DFT results

- GaN, Ga-site Sn paired with Ga-site Li, charge 0, spin 1/2, about C1 symmetry, nucleus: Ga with 4 N at 1.93 to 1.95 Å, 1.94 Å from the atom with the most spin: HSE06 (remark: the isotropic part lacks core polarization) smallest-magnitude principal value of the ⁶⁹Ga hyperfine tensor -101 MHz, gallium-69 hyperfine parameter along the principal axis of second-strongest coupling -102 MHz, ⁶⁹Ga principal hyperfine coupling constant (largest in magnitude) -104 MHz